Calculations on the second transition state in the aqueous cleavage of the Ta-N bond of TaO(OH)2-NHTaO(OH)2 (a cluster model of the oxidised surface of a nitride of Ta) by HF2⁻ (3 further explicit waters, etchant at 1 mol/L, a path on which the metal first binds the new group; at this point: Ta-N breaks and H transfer) with B3LYP-D4/C-PCM yield a Ta-N distance (bond to the leaving group) of 3.522 Å and a magnitude of the imaginary frequency of 48 cm-1.
Calculations on the etch step (*O)Si(CH3)3 + COF2(g) → (*O)SiF(CH3)2 + CH3(COF)(g) (COF2 replacing CH3) on trimethylsilylated α-cristobalite SiO2(101) with 2.4 OSiMe3 and 2.4 OH per nm² (1.63 nm² cell) with HSE06-D3(BJ)//r2SCAN+rVV10 (remark: r2SCAN+rVV10 missed its lab check on barriers; the saddle may be that of another motion) yield an activation barrier (from the adsorbed state) of 1.68 eV, a transition-state energy (relative to the separated reactants) of 1.42 eV, a reverse barrier (from the adsorbed products) of 3.86 eV and an overall barrier (largest rise from any state to a later one, desorption included) of 1.68 eV.
With rev-vdW-DF2, we obtain for the reaction Rh(C2H4)(Cp)* → Rh(C2H4)* + (Cp)* on Rh(111) (remark: this method puts whole depositions too far uphill) a reaction energy (each species adsorbed separately) of -0.36 eV.
Calculations on PH adsorbed on Ru(0001) with RPBE//rev-vdW-DF2 (remark: the same calculation in rev-vdW-DF2 missed its lab check) yield a formation energy (against PH3(g) and H2(g)) of -1.74 eV.
With rev-vdW-DF2, we obtain for the dissociation of adsorbed MoOBr3 into adsorbed MoOBr2 and Br on C-precovered Mo(110) (8.9 C atoms per nm²) (1.12 nm² cell) (remark: this method missed its lab check on clean surfaces' barriers; the surface itself rearranges; the layer rearranges into a higher form than its reference, and a lower one may exist; an adsorbed state may be short-lived; the layer rearranges into a lower form than its reference; the layer has a lower arrangement that the search missed; may include a further rebuilding of the surface) a reverse activation barrier from the separately adsorbed products of 1.16 eV.
Calculations on a 3-atom Ir cluster on bare monoclinic HfO2(-111) (unreacted with the surface) with rev-vdW-DF2 (remark: the same calculation in r2SCAN+rVV10 missed its lab check; rests on an intact structure that is metastable against reacting with the surface) yield an energy of the heaped or upright form less the flat-lying form of -0.82 eV.
Calculations on Mg/Ge co-substituted wurtzite AlN with cation-site fractions of 12.5% Mg and 12.5% Ge (stress-free, one quasi-random Al36Mg6Ge6N48 cell) with HSE06 (remark: the same calculation in r2SCAN+rVV10 missed its lab check) yield an optical permittivity perpendicular to c of 4.28 and an optical permittivity along c of 4.45.
With RPBE//PBE0-D3(BJ), we obtain for the gas-phase reaction Al(hfac)I2 → Al(hfac)I + I (hfac: hexafluoroacetylacetonate) (remark: not checked against measurements) a reaction enthalpy at 298 K of 252.8 kJ/mol.
With r2SCAN+rVV10, we obtain for the Fe interstitial (Fe_i) in InP (indium monophosphide) a distance from the Fe atom to its nearest neighbour, P (charge +2) of 2.45 Å and a distance from the Fe atom to its nearest neighbour, P (charge +1) of 2.42 Å.
Calculations on an isolated pair of neutral Nb and Os atoms (lowest electronic state found, the interaction energy over the bare nuclei's repulsion) with scalar-relativistic r2SCAN (remark: not checked against measurements; lacks spin-orbit coupling, which matters here) yield a screening function (1.8 Å apart) of -0.000145 and a screening function (2 Å apart) of -0.000223.
With harmonic transition-state theory on optB88-vdW//rev-vdW-DF2, we obtain for the decomposition of CNH* to CN* and H* on the Sc/Si-terminated (010) surface of ScSi indexed with c < a < b (remark: the same calculation in rev-vdW-DF2 missed its lab check on barriers; the program warned about an electronic state) a log10 of the backward rate constant in s⁻¹ (300 °C, per site at unit coverages) of -2.5.
With transition-state theory on rev-vdW-DF2//r2SCAN+rVV10, we obtain for the reaction Hf(NMe2)4 → C8H23HfN4* + H* (by C-H scission; Hf(NMe2)4 = tetrakis(dimethylamido)hafnium) at a full inhibitor layer of hexafluoroacetylacetone (enol) (bound by Hhfac → C5HO2F6* + ½ H2; 2.0 per nm²), less one molecule per cell, on bare tungsten(110) (1.48 nm² cell, gas at 10 Pa) (remark: not checked against measurements; with estimated vibrations) a Arrhenius activation energy of the reaction from the adsorbed state (250 °C) of 0.54 eV, a log10 of the rate constant of the reaction from the adsorbed state in s⁻¹ (250 °C) of 7.9, a log10 of the reverse rate constant in s⁻¹ (250 °C) of -3.2 and a log10 of the reaction probability per collision (250 °C) of -3.7.
With transition-state theory on rev-vdW-DF2//r2SCAN+rVV10, we obtain for the reaction Ge2H6(g) → GeH3* + GeH3* (dissociative adsorption; GeH3 goes to the Ge atom and GeH3 to the Si atom) at neighbouring atoms of two dimers in one row (bare Si and bare Ge) on Si(001)-(2×1) with all other surface sites capped by H (2.36 nm² cell) (remark: r2SCAN+rVV10 missed its lab check on barriers) a log10 of the rate constant of crossing the barrier in s⁻¹ (from the adsorbed state, 800 °C) of 9.6 and a log10 of the rate constant of crossing the barrier in s⁻¹ (from the adsorbed state, 1000 °C) of 10.0.
With HSE06 ΔSCF on r2SCAN+rVV10 geometries, we obtain for a C atom (bonded to 3 H and N; one of 8 alike) of intact adsorbed Zr(NMe2)4 on clean amorphous InGaZnO4 surface (coverage 0.86 per nm²) (remark: not checked against measurements; one small patch, and a learned potential made the glass; partly dissociated, with a bond stretched by over 18%) a core-level C 1s binding-energy shift (relative to C bonded to 3 H and N in gaseous Zr(NMe2)4) of 0.35 eV.
With scalar-relativistic LDA, we obtain for an isolated neutral Cr–Zr atom pair (lowest electronic state found, classical scattering by the repulsive part of the potential, by centre-of-mass energy) (remark: not checked against measurements) a momentum-transfer cross section (at 100 eV) of 3.54 Å², a momentum-transfer cross section (at 300 eV) of 2.33 Å², a momentum-transfer cross section (at 1000 eV) of 1.32 Å² and a momentum-transfer cross section (at 3000 eV) of 0.671 Å².
With rev-vdW-DF2//r2SCAN+rVV10, we obtain for an inhibitor layer of acetylacetone (enol) (bound by Hacac → C5H7O2* + H*) on amorphous WO3 with 4.1 OH/nm² (model of the native oxide on W) (1.46 nm² cell) (remark: r2SCAN+rVV10 missed its lab check on layers' densities and losses; one more molecule would fit; one patch of a glass that a learned potential made; this layer may not form) a saturation coverage (until sites run out or further molecules gain over 0.5 eV less than the first) of 0.7 molecules per nm².
Calculations on the second transition state in the aqueous cleavage of the Si-N bond of Si(NH2)3-N(SiH3)2 (a cluster model of silicon nitride) by HF2⁻ with NH4⁺ (3 further explicit waters, etchant at 1 mol/L, its parts already together, associative path; at this point: 2 H transfers) with B3LYP-D4/C-PCM yield a Si-N distance (bond to the leaving group) of 1.750 Å and a magnitude of the imaginary frequency of 354 cm-1.
Calculations on the band of the antisymmetric Mo-O stretch of O bonded to In and Mo (2 modes per cell) at the reacting site after the step O-H* + MoO2Cl2 → O-MoO2Cl* + HCl on hydroxylated (111) facet of bixbyite-structured In2O3 with 3.4 bridged OH groups/nm² (1.8 nm² cell) with PBEsol (remark: not checked against measurements; noisy force constants; the product may have lower forms; rough, from few k-points) yield an infrared intensity (per cell, summed over both in-plane directions) of 900 km/mol.
Calculations on an O atom (bonded to 1 Ga and 2 Zn; to 1 Ga and 3 Zn without the defect; 2.58 Å from the defect) at interstitial H (charge +1; as a hydroxyl; nearest metals Ga at 2.4 Å, Ga at 2.5 Å, Zn at 2.8 Å, Zn at 2.9 Å and Zn at 3.3 Å) in a-GaZnO (Ga:Zn = 2:1) with r²SCAN (remark: not checked against measurements; a learned potential made the glass; includes a lasting rearrangement of the glass; without the cell's charged background, about 0.2 eV higher per unit of positive charge; with the core hole its sign may differ) yield an initial-state O 1s binding-energy shift (relative to its element's mean in the defect-free film) of -0.80 eV and an initial-state O 1s binding-energy shift (relative to the same atom without the defect) of -0.52 eV.
Calculations on the Bi–N complex (Bi_Si–N_i) in Si (elemental silicon) (charge 0, Cs symmetry, local vibrational mode: the 3rd highest of 3, mostly of atoms other than the defect's N) with r²SCAN yield a share of the mode's kinetic energy (on a Si 1.76 Å from the defect's N) of 0.44, a share of the mode's kinetic energy (on a Si 1.71 Å from the defect's N) of 0.23, a share of the mode's kinetic energy (on a Si 1.74 Å from the defect's N) of 0.20 and a share of the mode's kinetic energy (on the defect's N) of 0.04.
Calculations on a pseudomorphic Au overlayer on Re(0001) with r2SCAN+rVV10 (remark: this method missed its lab check on wetting) yield an energy per atom to add monolayer 1 from the unstrained bulk metal (negative if it wets) of -0.42 eV, an energy per atom to add monolayer 2 from the unstrained bulk metal of -0.04 eV, an energy per atom to add monolayer 3 from the unstrained bulk metal of 0.02 eV, a change in surface energy from the first monolayer, against the bulk metal of -1.02 J/m², a binding energy per atom of the first monolayer against free atoms (positive if bound) of 4.24 eV and an energy per atom to bury the first monolayer under the substrate's top layer of 1.64 eV.
Calculations on thermal ALD of TiAl on Al-terminated γ-TiAl(110) using TiI4 followed by AlH(CH3)2 (doses: 10 Pa for 2 s then 100 Pa for 10 s, with 5 s purges) with a mean-field microkinetic model on RPBE//rev-vdW-DF2 (worse than guessing on published processes) (remark: this model missed its lab check; some by-products' volatility is assumed; saturation is unsure, as dense layers rebuild the surface; no growth of TiAl, with solid TiH2 favoured; that may be false, as this functional puts deposition too far uphill; not yet steady) yield a net Al growth per cycle (100 °C) of -0.033 atoms/nm² and a net Ti growth per cycle (100 °C) of 0.032 atoms/nm².
With optB88-vdW//rev-vdW-DF2, we obtain for an adlayer of chd on Ru/Si-terminated CsCl-type RuSi(110) (0.97 nm² cell, chd: 1,3-cyclohexadiene) (remark: not checked against measurements; a forced packing, past saturation) a mean adsorption energy per adsorbate (negative if bound) (4.1 per nm²) of -0.41 eV.
Calculations on the gas-phase reaction Cd(OtBu)2 → Cd(OtBu) + OtBu with PBE0-D3(BJ) yield a Cd-O distance to the leaving ligand in the reactant of 1.966 Å, a total Wiberg-Mayer bond order to the leaving ligand of 0.48, a relaxed force constant of the bond that breaks of 278 N/m, a Bader charge on the leaving ligand in the reactant of -0.58 e and an electronic dissociation energy to unrelaxed fragments of 292 kJ/mol.
Calculations on CdGeLi2 (Fm-3m) (r2SCAN structure) with r2SCAN with spin–orbit coupling + Boltzmann transport with a constant relaxation time (remark: the same calculation in r2SCAN missed its lab check on Hall coefficients for a constant mean free path; the lattice has imaginary phonons at 295 K in one or more functionals; the mean Hall coefficient's sign depends on the scattering that is assumed) yield an ordinary weak-field Hall coefficient at 295 K (negative if electron-like) of -2.02 ×10⁻¹⁰ m³/C.
Calculations on a Sb dopant on a N site (Sb_N) in GaN (gallium mononitride) (net spin 1 μB at charge +3 and 2 μB at charge +2) with HSE06 (remark: the spin is unsure; a lower electronic state was found; one vibration describes it poorly; such barriers missed their lab check, and real ones can be far lower) yield a classical capture barrier from the configuration-coordinate curves (hole capture at charge +2) of 0.29 eV.
Calculations on BuSH adsorbed on bare θ-TaN(0001), ending in Ta (coverage 1.12 per nm², reacted: split into C4H8 (on Ta), S (on Ta) and 2 × H (on Ta), 1 S-C, 1 C-H and 1 S-H bonds opened) with rev-vdW-DF2 (remark: the same calculation in r2SCAN+rVV10 missed its lab check; the surface is metastable, as it has a lower form; other products may be lower) yield a reactive adsorption energy from the gas (negative if exothermic) of -6.09 eV.
With optB86b-vdW, we obtain for monolayer α-In2Se3 (tetrahedral side down) sliding over monolayer α-In2Se3 (tetrahedral side up) from the AcBbA BcCaB to the AcBbA CaAbC configuration (at +2% biaxial strain, sites lettered from the bottom, anions in capitals) (remark: not checked against measurements; a layer's own planes slip at some shifts, so it may keep its form only by symmetry; sensitive to the choice of valence shells) an interlayer binding energy of 18.77 meV/Å² and a peak interlayer shear stress of 346 MPa.
With rev-vdW-DF2//r2SCAN+rVV10, we obtain for BF3 adsorbed on the hydroxylated α-Al2O3 (0001) surface (15.3 bridging OH nm⁻²) (coverage 0.73 per nm², intact) (remark: not checked against measurements) an adsorption energy (negative if bound) of -1.41 eV.
Calculations on Zr-doped monoclinic HfO2 (P21/c, 75% of cation sites) with the dopants successively filling adjacent cation planes perpendicular to the a axis of the polar phase (stress-free, Zr24Hf8O64 cell) with r2SCAN+rVV10 (remark: not checked against measurements) yield a Hill bulk modulus of 174 GPa and a Hill shear modulus of 96 GPa.
Calculations on defect complex of an oxygen vacancy and an added hydrogen atom near the a-Al2O3/a-InGaZn4O7 heterointerface (0.7 Å into the amorphous Al2O3 from interface 1) with HSE06 (remark: one site in one model; shallow levels aren't counted; the passivant doesn't stay bonded at the defect; includes a wider rearrangement of the stack; its depth differs with its charge) yield a stable charge across the gap of amorphous InGaZn4O7 of 3 e.
Calculations on the reaction O-H* + Mo(NtBu)2(NMe2)2 → O-Mo(NtBu)(NHtBu)(NMe2)2* (Mo(NtBu)2(NMe2)2 = bis(tert-butylimido)bis(dimethylamido)molybdenum) on hydroxylated monoclinic ZrO2(-111), with 4.5 bridging OH per nm² (1.33 nm² cell) with HSE06-D3(BJ)//r2SCAN+rVV10 (remark: r2SCAN+rVV10 missed its lab check on barriers; includes a rearrangement of the surface) yield an activation barrier (from the adsorbed state) of 0.40 eV.